Compound  Symmetry  System  Method  Calculated smallest direct gap [eV]
delafossite AgO₂Sc  R-3m, no. 166  (11-20)-oriented surface, 9.6 Å thick  r²SCAN  2.696